Simulation summary

Formula & Symmetry & Method & Average linear CTE at 300 K from full quasi-harmonic PBEsol calculations [10⁻⁶/K] & Proportion of the expansion from γ > 0 modes offset by γ < 0 modes at 300 K in PBEsol [%] \\
\hline
Nb2Zr3Ge3B & #193 & PBEsol & 7.1 & 0.0 \\
PbSr2Na2O5 & #2 & PBEsol & 17.2 & 0.0 \\